Computed values

Crystal  Space group  Case  Theory  Remark  Result
In-Ga-Zn oxide (amorphous, 2:3:1 metal atomic ratio)  -  Zn atom (bonded to 4 O at 1.88 to 2.13 Å), defect-free, quenched sample 4  LAK on r2SCAN geometries  such values missed their lab check; a learned potential made the glass; the sign means little, as η is near 1  quadrupole coupling C_Q of ⁶⁷Zn 21.8 MHz
a free-standing (011) film of 12 cation layers cut from polar orthorhombic (Pca21) ZrO2  -  polar axis c, with 1 × (OH⁻ added on the positive face and H⁺ added on the negative face) per 38 Å² cell  LDA on r2SCAN+rVV10 geometries  not checked against measurements; the bare film is only metastable  energy change from the bare film (per pair of charges put on the faces, taking up H2O, negative if favorable) -3.912 eV
otherwise hydrogen-terminated Si(110) surface  -  band of the bend of SiH bonded to three Si (6 modes per cell) beside the reacting site before the step SiHCl3(g) → SiCl3* + H* (at two bonded surface atoms (bare Si and bare Si)), 1.3 nm² cell  PBEsol  not checked against measurements  infrared intensity (per cell, field normal to the surface) 2.6 km/mol
antiparallel MgCl2/ZrS2 heterobilayer with AbC BaC stacking (MgCl2 on top)  -  sites lettered from the bottom, anions in capitals, strained to a common lattice  HSE06 on r2SCAN+rVV10 geometries  not checked against measurements  calculated band gap 1.94 eV
3C-SiC  F-43m  C_i, net spin 0 μB at charge +2 and 1 μB at charge +1  HISS  -  mass-weighted displacement ΔQ between the charge states (+2/+1) 1.09 amu^½ Å; largest displacement of an atom between the charge states (+2/+1) 0.08 Å
a-Si:H (10% H, H12Si108 cell)  -  reaction Si-Si + HBr → Si-Br + H-Si of one molecule with one Si-Si bond, at one 2.29 Å bond picked as typical, with the attacked Si bonded to 1 H and 3 Si, and the leaving Si to 4 Si at angles of 103°, 113° and 123° to the bond  r2SCAN+rVV10  a learned potential made the glass; some cells of the glass have a lower form; the attacked bond doesn't fully break  zero-point correction to the transition-state energy (relative to the free gas and the empty glass) -0.04 eV
Ni(111) with adsorbed C2H4 and no other surface species or termination layer  -  coverage 1.20 per nm², intact  vdW-DF2  the same calculation in r2SCAN+rVV10 missed its lab check  adsorption energy (negative if bound) -0.40 eV
Fe on N's site in free-standing monolayer h-BN  -  -  rev-vdW-DF2  -  most stable charge with Fermi level in mid gap 0.00 e
In-Ga-Zn oxide (amorphous, 1:4:1 metal atomic ratio)  -  Ga atom (bonded to 5 O; 3.95 Å from the defect) at interstitial H (charge +1; as a hydroxyl; nearest metals Zn at 2.4 Å, Ga at 2.5 Å, Ga at 2.5 Å, In at 2.7 Å and In at 2.8 Å)  r2SCAN  such values missed their lab check; a learned potential made the glass  quadrupole coupling C_Q of ⁷¹Ga 22.7 MHz; field-gradient asymmetry η 0.35
first-order saddle point for B diffusion into the Si-terminated tetragonal WSi2(112) surface  -  1.2 B atoms/nm², between its most stable site up to 2.15 Å deep and that 2.15 to 4.3 Å deep  rev-vdW-DF2  the saddle leads to a state with a displaced host atom  height of B above the clean surface's top atoms -1.30 Å; distance from B to the nearest Si 1.92 Å; distance from B to the nearest W 2.39 Å; Bader charge of B -1.62 e
H3PO4-assisted hydrolysis of the Si–N bond in the SiCN cluster model Si(OH)3-N(CH3)SiH3 in aqueous solution  -  3 further explicit waters, etchant at 1 mol/L, associative path  r2SCAN-D4/SMD//B3LYP-D4  this method missed its lab check; the change with temperature is unreliable; another of the molecules may react from a side branch more easily; ωB97M-V's Si-N barriers are far below those from measured etch rates  log10 of the Eyring rate per bond in s⁻¹ (80 °C, 1 mol/L of etchant) 7.1; log10 of the Eyring rate per bond in s⁻¹ (160 °C, 1 mol/L of etchant) 6.2
unsupported (211) nanosheet comprising 5 cationic layers of antipolar Pbca-Hf0.5Zr0.5O2  -  indexed on a 10.0 × 5.2 × 5.1 Å cell, Hf and Zr in alternate planes, at +3% biaxial strain, bare  r2SCAN+rVV10  not checked against measurements; it may have no barrier to the lower form; only metastable; the k-mesh can miss a band edge  ionisation energy (face with the higher vacuum level) 7.03 eV; ionisation energy (face with the lower vacuum level) 6.95 eV; electron affinity (face with the higher vacuum level) 2.69 eV; electron affinity (face with the lower vacuum level) 2.61 eV; calculated band gap (counting any surface states) 4.34 eV